formula, space group, system, theory, remark, result
CrFe2, No. 69, +1% biaxial strain in the (001) plane, SevenNet-l3i5 (machine-learned potential), doubtful: it relaxed to a cell whose proportions differ from the given one's by over 8%, strain energy 2.602 meV/atom; average in-plane stress (tensile positive) 3.638 GPa
TiSiO4, P2, -, DFT-PBEsol, -, a-axis lattice constant 5.817 Å; unit-cell parameter b 5.332 Å; lattice constant c 9.231 Å; crystal density 2.435 g/cc; average nearest-neighbour interatomic distance 1.674 Å; angle between the a and c axes of the conventional cell 90.14 deg